Calculations on Ta₄N₃ (Fmmm) with r2SCAN meta-GGA yield a unit-cell parameter a of 6.201 angstrom, a b of 6.208 angstrom, a lattice constant c of 8.592 angstrom, a density of 15.38 g/cc, an average nearest-neighbor distance of 2.169 angstrom and an avg. distance from Ta to its 4 NNs of 2.185 angstrom.
Calculations on Ga₃InN₂As₂(11-20) (R3m) (d_slab = 7.2 Å) with r2SCAN meta-GGA (remark: doubtful: the cell isn't fully relaxed) yield an E_vac − E_VBM of 5.10 eV.
Calculations on the (100) surface of Mg3PdCu (Cmcm) (4.5 Å film) with DFT (PBEsol) (remark: doubtful) yield a work function of 3.62 eV.
Calculations on a neutral Ge vacancy (site 2 of 4) in SnGe4S2Se3 (R3m) (40-atom cell, from the pure elements) with DFT (PBEsol) yield a defect formation enthalpy ΔHf of 0.44 eV.
With DFT-LDA, we obtain for NiRu₂Mo₃(11-20) (P-6m2) (d_slab = 5.4 Å) a DOS near EF (about ±0.2 eV) of 1.174 states/eV per atom.
With DFT (PBEsol), we obtain for Ga_Co⁰ in SnGa₂Co₂ (P-3m1) (30-atom supercell) a DOS near EF (about ±0.4 eV) of 0.533 states/eV per atom.
With TM, we obtain for PtCs₄O₄(1 0 0) (I4/m) (d_slab = 8.5 Å) (remark: doubtful: the gap is so narrow that the bands may be crossed or inverted) a calculated min. direct gap of 0.057 eV.
Calculations on Pb₈Te(0 0 1) (I4/mmm) (d_slab = 5.0 Å) with HSE06 hybrid DFT (remark: doubtful) yield a DOS near EF (about ±0.2 eV) of 0.163 states/eV per atom.
With DFT-LDA, we obtain for Al₂AgMn(1 1 0) (P4/mmm) (d_slab = 7.9 Å) a magnetic moment per atom of 0.72 μB per atom.
Calculations on Ni₂Co (I4₁/amd) with r2SCAN meta-GGA yield a formation energy from the elements of -0.01 eV/atom.
Calculations on CoWGe (Pnma) with SOGGA yield a DOS near EF (about ±0.4 eV) of 0.694 states/eV per atom.
With HSE06 hybrid DFT, we obtain for Sn₂Pd (Fm-3m) (remark: doubtful) a DOS near EF (about ±0.4 eV) of 0.299 states/eV per atom.
Calculations on P_N in Ir₂LaB₂N (I4/mmm) (1/5 substitution) with HSE06 hybrid DFT yield a substitution energy E_sub of 1.74 eV.
With DFT (PBEsol), we obtain for Au substituting for Zn in Pt9CuZn2 (P4/mmm) (12.5% Au) a DOS near EF (about ±0.4 eV) of 0.784 states/eV per atom.
With r2SCAN+rVV10, we obtain for Ni_Nb in Nb₂O₅ (P-1) (1/8 substitution) (remark: doubtful: it includes the strain energy of another functional's geometry) a substitution energy E_sub of 10.33 eV.
Calculations on AgHfGe₂(1 0 1) (P4/nmm) (d_slab = 7.1 Å) with DFT (PBEsol) yield a work function of 4.84 eV.